compound, symmetry, system, functional, remark, result
Si2N2O, Cmc21, "O on N's site next to interstitial H, charge 0", r2SCAN, -, Bader charge of Si (one atom 0.7 Å from the defect's centre) 3.02 e; Bader charge of O (one atom 1.3 Å from the defect's centre) -1.63 e; Bader charge of N (one atom 1.8 Å from the defect's centre) -2.31 e; Bader charge of N (one atom 1.9 Å from the defect's centre) -2.30 e; Bader charge of O (one atom 2.1 Å from the defect's centre) -1.62 e; Bader charge of Si (one atom 3.0 Å from the defect's centre) 3.16 e
"4H-SiC(0001), with one H on each top Si atom", -, "surface Si atom (bonded to 3 C, and to O of the adsorbate; level with the adsorbate-free surface's top heavy atom) beside reacted atomic O (turned into OH (with H from the slab, on Si)), coverage 1.02 per nm²", r2SCAN on r2SCAN+rVV10 geometries, other products may be lower, "Bader charge of Si (ground state) 2.89 e; Bader charge of Si (with the core hole, counting its charge) 2.13 e"
"bare CoSi2(111), ending in a Si-Co-Si trilayer", -, "surface Si atom (bonded to 3 Co and 2 Si, and to C of the adsorbate; level with the adsorbate-free surface's top heavy atom) beside intact adsorbed W(CO)6, coverage 0.91 per nm²", r2SCAN on r2SCAN+rVV10 geometries, "partly dissociated, with a bond stretched by over 18%; at best metastable, as a reacted form is lower", "Bader charge of Si (ground state) 0.90 e; Bader charge of Si (with the core hole, counting its charge) -0.03 e"
"dehydrated a-SiO2 (strained, exposed Si sites, 1.4 free OH nm⁻²)", -, "surface Si atom (bonded to 4 O, and to S of the adsorbate; 1.5 Å below the adsorbate-free surface's top heavy atom) beside intact adsorbed BuSH, areal coverage of 0.69 per square nanometer", r2SCAN on r2SCAN+rVV10 geometries, "one small patch, and a learned potential made the glass; the surface is metastable, as it has a lower form", "Bader charge of Si (ground state) 3.16 e; Bader charge of Si (with the core hole, counting its charge) 3.05 e"
ordered Hf0.5Zr0.5O2, "Pc, No. 7", "complex formed by a Si dopant on a Hf site and a Si dopant on a Hf site, polar orthorhombic phase, Hf and Zr in alternate (001) planes, charge 0, atom: Si with 5 O at 1.70 to 1.87 Å, part of the defect", r2SCAN, -, Bader charge of Si (ground state) 3.18 e
pristine AlN (10-10) facet, -, "Si atom (bonded to 3 C and Cl) of intact adsorbed SiMe3Cl, areal coverage of 1.08 per square nanometer", r2SCAN on r2SCAN+rVV10 geometries, "at best metastable, as a reacted form is lower", "Bader charge of Si (ground state) 2.79 e; Bader charge of Si (with the core hole, counting its charge) 1.81 e; adsorbate's gain of Bader electrons with the core hole (which overstates the charge transfer) 0.17"
amorphous Al2O3 with 7.2 OH per nm², -, "Si atom (in Br3Si; bonded to 3 Br, and to O of the surface) of reacted SiBr4 (split into Br3HOSi (with OH from the slab, with no bond to the surface) and Br (on Al)), coverage 0.90 per nm²", r2SCAN on r2SCAN+rVV10 geometries, "one small patch, and a learned potential made the glass; the surface is metastable, as it has a lower form; other products may be lower", "Bader charge of Si (ground state) 2.80 e; Bader charge of Si (with the core hole, counting its charge) 1.92 e; adsorbate's gain of Bader electrons with the core hole (which overstates the charge transfer) 0.26"
InN, P63mc, "Si on N's site at the I2 stacking fault on (0001), charge -1", r2SCAN, -, Bader charge of Si (on the site nearest the fault plane) -0.55 e; distance from Si to its nearest atom (on the site nearest the fault plane) 2.429 Å; Bader charge of Si (far from the fault) -0.60 e; distance from Si to its nearest atom (far from the fault) 2.427 Å
Ru(0001)/a-SiO2/Ru(0001) MIM structure with 1.1 added oxygen atoms per nm², -, Si atom (bonded to 4 O at 1.63 to 1.64 Å; 5.4 Å into the amorphous SiO2 from the electrode's outer plane) in a stack, r2SCAN, one small model of the interface, Bader charge of Si (ground state) 3.36 e; gain of electrons on the atom with a core hole (in the bands within about 1 eV of the Fermi level) 0.04
"bare (010) surface of NiSi (space group Pnma, b < a and b < c)", -, "Si atom (in H7NSi3; bonded to 2 H and N, and to Ni of the surface) of reacted trisilylamine (split into H7NSi3 (on Ni and Si), H (on Si) and H (on Ni)), areal coverage of 0.89 per square nanometer", r2SCAN on r2SCAN+rVV10 geometries, "the thin slab distorts; the surface is metastable, as it has a lower form; other products may be lower", "Bader charge of Si (ground state) 2.22 e; Bader charge of Si (with the core hole, counting its charge) 1.37 e; adsorbate's gain of Bader electrons with the core hole (which overstates the charge transfer) 1.15"
β-Si3N4(10-10) surface with 4.5 NH2 and 4.5 NH groups per nm², -, "surface Si atom (bonded to 3 N, and to O of the adsorbate; 1.8 Å below the adsorbate-free surface's top heavy atom) beside reacted atomic O (turned into H2NO (with NH2 from the slab, on Si)), areal coverage of 0.76 per square nanometer", r2SCAN on r2SCAN+rVV10 geometries, other products may be lower, "Bader charge of Si (ground state) 3.11 e; Bader charge of Si (with the core hole, counting its charge) 3.14 e"
Mo(110) (clean surface), -, "Si atom (in C4H12NSi; bonded to N and 2 C, and to 2 Mo of the surface) of reacted SiMe3(NMe2) (split into C4H12NSi (on Mo) and CH3 (on Mo)), areal coverage of 0.89 per square nanometer", r2SCAN on r2SCAN+rVV10 geometries, other products may be lower, "Bader charge of Si (ground state) 1.77 e; Bader charge of Si (with the core hole, counting its charge) 1.09 e; adsorbate's gain of Bader electrons with the core hole (which overstates the charge transfer) 0.93"
"Si(100)-(2×1) with two H atoms per dimer, one at each end", -, "surface Si atom (bonded to 3 Si, and to O of the adsorbate; level with the adsorbate-free surface's top heavy atom) beside reacted MeCHO (turned into C2H5O (with H from the slab, on Si)), areal coverage of 0.85 per square nanometer", r2SCAN on r2SCAN+rVV10 geometries, other products may be lower, "Bader charge of Si (ground state) 0.87 e; Bader charge of Si (with the core hole, counting its charge) -0.24 e"
hydroxylated m-HfO2(-111) slab with 2.3 singly coordinated and 2.3 bridge-bonded OH groups per nm² of surface, -, "Si atom (in Cl3Si; bonded to 3 Cl, and to 2 O of the surface) of reacted SiCl4 (split into Cl3Si (on Hf and O) and Cl (on Hf)), areal coverage of 0.76 per square nanometer", r2SCAN on r2SCAN+rVV10 geometries, other products may be lower, "Bader charge of Si (ground state) 3.02 e; Bader charge of Si (with the core hole, counting its charge) 2.60 e; adsorbate's gain of Bader electrons with the core hole (which overstates the charge transfer) 0.42"
bare NiAl(110), -, "Si atom (bonded to H and 3 N) of intact adsorbed SiH(NMe2)3, coverage 1.08 per nm²", r2SCAN on r2SCAN+rVV10 geometries, "at best metastable, as a reacted form is lower", Bader charge of Si (ground state) 2.93 e
boron arsenide, "F-43m, No. 216", "Si substituting for B at the (111) coherent twin boundary, rotation-type twin, total supercell charge +1", r2SCAN (VASP), -, Bader charge of Si (on the site nearest the fault plane) 1.6 e; shortest Si-As distance (on the site nearest the fault plane) 2.279 Å; displacement of Si off its site (on the site nearest the fault plane) 0.01 Å; Bader charge of Si (far from the fault) 1.7 e; shortest Si-As distance (far from the fault) 2.277 Å; displacement of Si off its site (far from the fault) 0.01 Å
zinc-blende GaAs, F-43m, "Si on As's site, charge -1, atom: Si with 4 Ga at 2.37 to 2.38 Å, part of the defect", r2SCAN, -, Bader charge of Si (ground state) -0.09 e
Ru(0001)-(2×2) with 0.25 ML of O in hcp sites, -, "Si atom (bonded to N and 3 C) of intact adsorbed trimethyl(pyrrolidino)silane, areal coverage of 0.99 per square nanometer", r2SCAN on r2SCAN+rVV10 geometries, the hole is probably overscreened in this small cell, "Bader charge of Si (with the core hole, counting its charge) 2.15 e; adsorbate's gain of Bader electrons with the core hole (which overstates the charge transfer) 0.38"
W, Im-3m, Si on W's site at the coherent twin boundary on (112), r2SCAN, -, Bader charge of Si (on the site nearest the fault plane) -0.40 e; distance from Si to its nearest atom (on the site nearest the fault plane) 2.744 Å; Bader charge of Si (far from the fault) -0.39 e; distance from Si to its nearest atom (far from the fault) 2.745 Å; relaxation volume (far from the fault) -3.3 Å³
unpassivated germanium (100) in the p(2×2) tilted-dimer structure, -, "Si atom (in H8NSi3; bonded to 3 H and N; Si-N 1.72 Å) of reacted trisilylamine (split into H8NSi3 (on Ge) and H (on Ge)), areal coverage of 0.78 per square nanometer", r2SCAN on r2SCAN+rVV10 geometries, other products may be lower, "Bader charge of Si (ground state) 2.71 e; Bader charge of Si (with the core hole, counting its charge) 1.96 e; adsorbate's gain of Bader electrons with the core hole (which overstates the charge transfer) 0.37"
a-HfO2 between two TiN(001) contacts (5.2 extra O/nm²), -, added Si atom (bonded to 2 O at 1.66 to 1.68 Å and 2 N at 1.74 to 1.77 Å; 0.9 Å outside the electrode's outer plane) at Si on Ti's site (0.9 Å outside the electrode's outer plane) in a stack, r2SCAN, "one small model of the interface; the stack has a lower, rebuilt form; includes a wider rearrangement of the stack; atoms move off their sites", Bader charge of Si (ground state) 3.22 e